{"formula": "clean W(110) surface", "case": "reaction MoCp2H2 → C10H11Mo* + H* (by C-H scission; MoCp2H2 = bis(cyclopentadienyl)dihydridomolybdenum) at a full inhibitor layer of acetic acid (bound by AcOH → C2H3O2* + ½ H2; 7.4 per nm²), 1.48 nm² cell, gas at 10 Pa", "xc": "transition-state theory on r2SCAN+rVV10", "remark": "not checked against measurements; from a constrained structure, not a true saddle; the final products' energy is unknown; with estimated vibrations", "log10 of the net turnover frequency in s⁻¹ at 150 °C, neglecting competing reactions": -90.8, "log10 of the net turnover frequency in s⁻¹ at 250 °C, neglecting competing reactions": -73.6, "log10 of the net turnover frequency in s⁻¹ at 350 °C, neglecting competing reactions": -61.9}
{"formula": "amorphous HfO₂ surface with an OH density of 6.7 nm⁻²", "case": "reaction Hf(NMe2)4 → HfC8H24N4(H)* (in which the surface's O-H bond parts, with what it took from the surface in brackets; Hf(NMe2)4 = tetrakis(dimethylamido)hafnium) at a full inhibitor layer of methanethiol (bound by MeSH + OH* → CH3S* + H2O; 3.3 per nm²), 1.19 nm² cell, gas at 10 Pa", "xc": "transition-state theory on optB88-vdW//r2SCAN+rVV10", "remark": "not checked against measurements; from a constrained structure, not a true saddle; one patch of a glass that a learned potential made; the product can fall back, so it assumes a further step that takes 1 s; with estimated vibrations", "log10 of the net turnover frequency in s⁻¹ at 150 °C, neglecting competing reactions": -0.7, "log10 of the net turnover frequency in s⁻¹ at 250 °C, neglecting competing reactions": -4.6, "log10 of the net turnover frequency in s⁻¹ at 350 °C, neglecting competing reactions": -7.2}